First-principles data

When Ni(111) on TiO2(001) (anatase structure) is calculated with r²SCAN+rVV10 (remark: this method failed a lab check: a work of adhesion's change between two substrates), the work of separation is 1.53 J/m², the work of adhesion (at most twice the metal's surface energy) is 1.53 J/m² and the contact angle is 112 degrees. When Ni on TiO2 is measured, the work of adhesion is 1.76 J/m² (liquid metal, sessile drop).
We ran r²SCAN+rVV10 on Sn(100) (I4_1/amd)/FeCo(110) (Pm-3m) and found that its work of separation is 2.55 J/m², its shortest distance across is 2.50 Å and its contact potential is -0.926 eV.
When CdSiAs2(110) (I-42d)/NaInSe2(10-14) (R-3m) is calculated with r²SCAN+rVV10, the work of separation is 0.466 J/m², the shortest distance across is 2.38 Å and the interface dipole is 1.08 eV.
When F-43m SiC(110) on I-42d AgAlTe2(101), fit 2 is calculated with r²SCAN+rVV10, the work of separation is 1.10 J/m², the shortest distance across is 2.00 Å and the interface dipole is -0.164 eV.
When LiBr(100) (Fm-3m)/SrZrO3(100) (Pm-3m) is calculated with r²SCAN+rVV10, the work of separation is 0.837 J/m², the shortest distance across is 1.82 Å and the interface dipole is 2.08 eV.
We ran r²SCAN+rVV10 on MgBe2N2(10-11) (P-3m1)/Cu2CdGeTe4(103) (I-42m) and found that its work of separation is 0.452 J/m², its shortest distance across is 1.98 Å and its interface dipole is -0.719 eV.
We ran r²SCAN+rVV10 on Nb(110) (Im-3m)/MoS2(0001) (R3m) (remark: this method failed a lab check: work of separation) and found that its work of separation is 1.79 J/m².
We ran r²SCAN+rVV10 on PtGe(101) (Pnma)/SrZn2As2(0001) (P-3m1) (remark: this method failed a lab check: work of separation) and found that its work of separation is 1.43 J/m².
We ran r²SCAN+rVV10 on VN(100) (Fm-3m)/RbErS2(10-14) (R-3m), lattice match 2 (remark: this method failed a lab check: work of separation) and found that its work of separation is 0.951 J/m².
When HfMo2(110) (Fd-3m)/Ag2F(01-11) (P-3m1) is calculated with r²SCAN+rVV10, the work of separation is 3.31 J/m², the shortest distance across is 2.00 Å and the contact potential is -0.482 eV.
When MoS2(0001) (P6_3/mmc)/FeF2(101) (P4_2/mnm) is calculated with r²SCAN+rVV10, the work of separation is 0.354 J/m², the shortest distance across is 2.86 Å and the interface dipole is 0.176 eV.
When SrMoO4(112) (I4_1/a)/La2O3(0001) (P-3m1) is calculated with r²SCAN+rVV10, the work of separation is 1.10 J/m², the shortest distance across is 2.25 Å and the interface dipole is 0.452 eV.